{"formula": "first transition state in the aqueous cleavage of the Si-O bond of SiF3-OGe(OH)3 (a cluster model of SiGe's oxide) by acid hydrolysis with H3O⁺", "case": "3 further explicit waters, etchant at 1 mol/L, associative path; at this point: Si-O forms", "xc": "ωB97M-V/SMD//B3LYP-D4", "WBI of the Si–O bond to the leaving group": 0.76, "central Si atomic charge (IAO) [e]": 2.07, "q_IAO(leaving O) [e]": -0.98, "Wiberg bond index of the forming Si–O bond": 0.23}
{"formula": "SiF₃-OSi(OSiH₃)₃ (SiO₂ cluster model) + H2O at TS1 of aqueous Si-O bond cleavage", "case": "3 further explicit waters, in pure water, associative path; at this point: Si-O forms", "xc": "ωB97M-V/SMD//B3LYP-D4", "WBI of the Si–O bond to the leaving group": 0.75, "central Si atomic charge (IAO) [e]": 2.08, "q_IAO(leaving O) [e]": -1.01, "Wiberg bond index of the forming Si–O bond": 0.21}